{"compound": "bixbyite In2O3", "system": "Pd_In defect, charge 0, spin 1/2, on the In site with 6 O at a mean 2.18 Å, about Ci symmetry, nucleus: Pd with 6 O at 2.06 to 2.27 Å, part of the defect and with the most spin", "method": "DD-PBE0 on HSE06 geometries", "remark": "transition-metal guests' couplings missed their lab check; the orbital term is left out, and may be large", "b(¹⁰⁵Pd) [A∥ = a + 2b] [MHz]": -36.3}
{"compound": "reaction Si3H8* → SiH3SiH2* + SiH3* on Ni/Si-terminated NiSi(111) precovered with 1.9 Me-amd per nm²", "system": "1.54 nm² cell, Me-amd: N,N'-dimethylacetamidinate", "method": "optB88-vdW//rev-vdW-DF2", "remark": "the same calculation in rev-vdW-DF2 missed its lab check on clean surfaces' barriers; the layer rearranges into a higher form than its reference, and a lower one may exist; an adsorbed state may be short-lived; it may split as it lands; the search may have missed a lower arrangement of the layer; the barrier may be far too high, as the top wasn't joined to the reactant; no saddle, as the path falls straight to the products", "energy of the highest point on the proposed path relative to the adsorbed reactant [eV]": 0.58}